Computed values

NbMo3O8 (space group No. 21)
functional: PBEsol
remark: doubtful: the run may have ended in a false, metastable or unconverged electronic or spin state
N(E) within ~0.4 eV of E_F: 0.746 states/eV per atom
near-E_F spin polarization: 13.37 %
largest on-site spin moment: 1.574 Bohr magnetons

SrMg4Ti (space group No. 187)
functional: r2SCAN
N(E) within ~0.4 eV of E_F: 0.722 states/eV per atom
near-E_F spin polarization: -8.97 %
largest on-site spin moment: 1.165 Bohr magnetons

Sr2HfRuO6 (space group P4/mbm), -1% biaxial strain in the (001) plane
functional: LDA
N(E) within ~0.4 eV of E_F: 0.340 states/eV per atom
strain-induced change in total energy: 3.191 meV per atom
avg. in-plane stress (+ = tension): -4.116 GPa

La5Pb3 (space group No. 193)
functional: RPBE
N(E) within ~0.4 eV of E_F: 1.067 states/eV per atom

V2MoS6 (space group P42/mnm), at 10 GPa
functional: WC
N(E) within ~0.4 eV of E_F: 0.654 states/eV per atom

MoC (space group No. 156), biaxially strained by +1.5% in the (0001) plane
functional: LDA
remark: doubtful: the average over energy may be far from the value at the Fermi level itself, and can even change the other way
N(E) within ~0.4 eV of E_F: 0.444 states/eV per atom

CaMgTe2Se8 (space group No. 82)
functional: PBE
N(E) within ~0.4 eV of E_F: 0.472 states/eV per atom

TaNb2N3 (space group No. 31)
functional: PBEsol
N(E) within ~0.4 eV of E_F: 0.108 states/eV per atom

HfZr5N6 (space group No. 187), biaxially strained by +1% in the (10-10) plane
functional: PBEsol
N(E) within ~0.4 eV of E_F: 0.279 states/eV per atom
strain-induced change in total energy: 4.047 meV per atom
avg. in-plane stress (+ = tension): 5.638 GPa

PtCu3Al8 (space group C222), +1.5% biaxial strain in the (001) plane, other dimensions held
functional: LDA
N(E) within ~0.4 eV of E_F: 0.384 states/eV per atom

NbWMo2S8 (space group P-6m2)
functional: PBE+D3(BJ)
N(E) within ~0.4 eV of E_F: 0.187 states/eV per atom

Hf2ZrNbS8 (space group P-3m1), -1% biaxial strain in the (0001) plane
functional: PBE
N(E) within ~0.4 eV of E_F: 0.204 states/eV per atom

Pb3CdSn2S6 (space group No. 65), biaxially strained by +0.75% in the (100) plane
functional: r2SCAN
remark: doubtful: the average over energy may be far from the value at the Fermi level itself, and can even change the other way
N(E) within ~0.4 eV of E_F: 0.024 states/eV per atom

WSTe (space group No. 6), -3% axial strain in the [010] direction
functional: LDA
N(E) within ~0.4 eV of E_F: 0.298 states/eV per atom

MoZr5N6 (space group No. 187), at the lattice parameters of HfZr5N6
functional: r2SCAN
N(E) within ~0.4 eV of E_F: 0.419 states/eV per atom

PdAu2In3 (space group No. 65), (100) biaxial strain, ε_∥ = -3%, ε_⊥ = 0
functional: r2SCAN
remark: doubtful
N(E) within ~0.4 eV of E_F: 0.337 states/eV per atom
strain-induced change in total energy: 23.20 meV per atom

W2Si (space group Ibam)
functional: AM05
N(E) within ~0.4 eV of E_F: 0.563 states/eV per atom

HfZrNb2O8 (space group No. 10), +3% strain along the [010] axis, no transverse cell relaxation
functional: PBE
remark: doubtful: the average over energy may be far from the value at the Fermi level itself, and can even change the other way
N(E) within ~0.4 eV of E_F: 0.642 states/eV per atom

cubic TaN
functional: PBE
N(E) within ~0.4 eV of E_F: 0.400 states/eV per atom
ω_max(Γ) of the simulation cell: 434.8 1/cm

Hf2Co12P7 (space group No. 174), spin polarization neglected
functional: PBEsol
remark: doubtful
N(E) within ~0.4 eV of E_F: 0.834 states/eV per atom

Pt5AgCu3Al3 (space group No. 10), biaxially strained by -2% in the (100) plane
functional: PBEsol
N(E) within ~0.4 eV of E_F: 0.217 states/eV per atom
strain-induced change in total energy: 11.82 meV per atom
avg. in-plane stress (+ = tension): -6.944 GPa

Sb7GaAs8 (space group Pm)
functional: PBE+D4
N(E) within ~0.4 eV of E_F: 0.275 states/eV per atom

In5AlBi6 (space group No. 115)
functional: r2SCAN
remark: doubtful
N(E) within ~0.4 eV of E_F: 0.213 states/eV per atom

Fe7Co6Ni (space group No. 10)
functional: PBEsol
N(E) within ~0.4 eV of E_F: 0.855 states/eV per atom
near-E_F spin polarization: -64.17 %
largest on-site spin moment: 2.782 Bohr magnetons

ZrTi2N3 (space group No. 12), biaxially strained by +1.2% in the (010) plane
functional: r2SCAN
N(E) within ~0.4 eV of E_F: 0.399 states/eV per atom
strain-induced change in total energy: 4.841 meV per atom
avg. in-plane stress (+ = tension): 6.307 GPa

W2MoIrO8 (space group Cmm2)
functional: AM05
N(E) within ~0.4 eV of E_F: 0.510 states/eV per atom

PdNiAg2 (space group No. 47), AFM stacking of FM (001) layers
functional: PBEsol
remark: doubtful
N(E) within ~0.4 eV of E_F: 0.977 states/eV per atom

ordered Co2Si0.75Ge0.25 (space group No. 6), in the ferromagnetic phase
functional: PBE
N(E) within ~0.4 eV of E_F: 0.993 states/eV per atom
near-E_F spin polarization: -13.46 %
largest on-site spin moment: 0.539 Bohr magnetons

MgAuP (space group No. 62)
functional: PBE
N(E) within ~0.4 eV of E_F: 0.162 states/eV per atom

Pt2NCl (space group No. 77), biaxially strained by +1.5% in the (001) plane
functional: r2SCAN
N(E) within ~0.4 eV of E_F: 0.572 states/eV per atom

VNbN2 (space group P3m1), at 10 GPa
functional: LDA
N(E) within ~0.4 eV of E_F: 0.571 states/eV per atom

CoAl (space group R-3m), no spin
functional: PBEsol
N(E) within ~0.4 eV of E_F: 1.101 states/eV per atom